First-principles data

1. Bi₂Te₃ in R3̄m, two-dimensional structure, 2 layers: PBE+D3(BJ) electron affinity 4.4 eV [experimental value: Bi2Te3 (R-3m): electron affinity = 5.2 eV]
2. HfO2, (100) film, about 10 Å thick: AM05 (remark: doubtful) electron affinity 4.3 eV
3. (100) PbSiGe₂ surface in Pmn2₁, 8.4 Å film: GGA-PBE electron affinity 4.4 eV
4. (112̄0) AsP surface in R3m, 5.4 Å film: GGA-PBE electron affinity 4.7 eV
5. (110) SiO₂ surface in I4̄, 6.3 Å film: HSE06@PBE electron affinity 4.2 eV [experimental value: SiO2 (amorphous): electron affinity = 0.9 eV (298 K)]
6. (100) ZrO₂ surface in P4₂/nmc, 7.2 Å film: r²SCAN+rVV10 (remark: doubtful: the cells may differ in a second way, such as a distortion that only some of them made, so their differences needn't come from the stated change) electron affinity 2.3 eV [experimental value: ZrO2 (phase not stated): electron affinity = 2.5 eV]
7. ordered Sn₀.₇₅Ge₀.₂₅Se₂ in P3̄m1, two-dimensional structure, 1 layer: PBE+D3(BJ) electron affinity 5.4 eV
8. (112̄0) Sc₂O₃ surface in R3m, 6.8 Å film: GGA-PBEsol electron affinity 2.1 eV
9. (110) chalcopyrite-type CuPN₂ surface, 9.3 Å film: r²SCAN electron affinity 3.9 eV
10. (112̄0) CuPt-type In₀.₅Ga₀.₅As surface, 6.3 Å film: LDA electron affinity 4.7 eV
11. Si₂N₂O, slab model of the (110) surface, about 9 Å thick: HSE06@PBE electron affinity 2.5 eV
12. ordered In₀.₅Ga₀.₅Se in P3̄m1, two-dimensional structure, 3 layers: r²SCAN+D3(BJ) (remark: doubtful) electron affinity 4.4 eV
13. AlNbAs2Br2 in Pm, sheet, 1 layer: MS2 (remark: doubtful) electron affinity 5.0 eV
14. (101̄0) AlN surface, 8.1 Å film: GGA-PBE electron affinity 3.1 eV [experimental value: AlN (P63mc): electron affinity = 1.9 eV]
15. (100) MgO surface in P4₂/mnm, 5.6 Å film: AM05 electron affinity 1.4 eV [experimental value: MgO (Fm-3m): electron affinity = 1 eV]
16. (101̄0) wurtzite MgSe surface, 18.3 Å film: r²SCAN+D3(BJ) electron affinity 3.3 eV